[HSE06] La2Ni4GeP3 in P4mm: D(E) averaged from about 0.4 eV below to about 0.4 eV above EF = 0.324 states/eV per atom
[r2SCAN+SOC] orthorhombic platinum silicide in Pnma, Zr_Pt, doped with 6.25% zirconium: D(E) averaged from about 0.4 eV below to about 0.4 eV above EF = 0.283 states/eV per atom